## Ta₅W₄Pt (P4/mmm), (110) surface, 4.6 Å thick
HSE06 results
theoretical bandgap: 0.0 eV

## Cd₇S₄Se₃ (R3), substitutional phosphorus impurity at the sulfur site (site 1 of 2), 1 of 8 replaced
HSE03 results
remark: doubtful
total spin magnetic moment of the cell: 0.994 μ_B
largest on-site spin moment: 0.160 μ_B

## CaFeO₂Cl (C2/m), (100) surface, 18.7 Å thick
PBEsol results
remark: not the ground state
DOS within ~0.2 eV of EF: 0.411 states/eV per atom
electron spin polarization in an energy window around EF: -53.48 %
largest on-site spin moment: 3.111 μ_B

## Ag₂FeGeSe₄ (Pm)
PBEsol+DMFT results
largest local d moment surviving at long times in the paramagnet: 3.817 μ_B
largest instantaneous d-shell magnetic moment: 3.859 μ_B

## Ti₂SnS₄Te₂ (Cm)
rVV10 results
Ti–neighbour distance averaged over the 5 closest atoms: 2.558 angstrom
Sn–neighbour distance averaged over the 5 closest atoms: 2.637 angstrom

## Hf₅S₇Se₃, substitutional bromine impurity at the sulfur site (site 6 of 7) in a sheet, 1 of 14 replaced
HISS results
theoretical max. energy gap near EF: 1.862 eV
theoretical energy gap between occupied and unoccupied states: 0.000 eV

## MgYAuAg (F4̄3m)
r2SCAN results
DOS within ~0.2 eV of EF: 0.585 states/eV per atom
mean carrier speed at the Fermi energy: 6.297 10⁵ m/s
isotropic shear modulus μ (Hill approximation): 18.62 GPa
Young's modulus E in the Hill approximation: 51.94 GPa
single-crystal elastic constant C11: 107.7 GPa
single-crystal elastic constant C12: 69.31 GPa

## Fr₄TeO₅ (I4), substitutional vanadium impurity at the tellurium site, 1 of 4 replaced
DD-RSH-CAM results
total spin magnetic moment of the cell: 1 μ_B

## ZnN₆ (C2), substitutional thallium impurity at the zinc site, 1 of 4 replaced
PBEsol results
total spin magnetic moment of the cell: 0.994 μ_B
largest on-site spin moment: 0.168 μ_B

## Ba₃Au₄Cu₂ (C2/m), (010) surface, 9.2 Å thick
optB88-vdW results
DOS within ~0.2 eV of EF: 0.325 states/eV per atom

## Ti₃Ir₂CoGa₂Al (Amm2)
PBEsol results
length of lattice vector a: 2.929 angstrom
length of lattice vector b: 12.34 angstrom
cell length c: 7.097 angstrom
volumetric mass density: 9.755 g/cm3
mean distance to the closest neighbouring atom: 2.542 angstrom
Ga–neighbour distance averaged over the 12 closest atoms: 2.744 angstrom

## Li₂FeBr₄ (Cmmm)
r2SCAN results
largest on-site spin moment: 3.615 μ_B